Task: estimate the PET-MAD-S 1.6 (machine-learned potential) result for B2 N1 P1 (R3m, #160) ((11-20)-plane biaxial strain: +1.6%, cell clamped out of plane).
Answer: ΔE vs. the undeformed cell 8.165 meV/atom and mean in-plane stress σ<sub>∥</sub> (positive = tensile) 8.869 GPa

Q: What does PET-MAD-S 1.6 (machine-learned potential) give for CoNi2Si6 (Immm) (-2% uniaxial strain along [010])?
A: The ΔE vs. the undeformed cell is 2.925 meV/atom and the uniaxial normal stress (compression negative) is -3.808 GPa.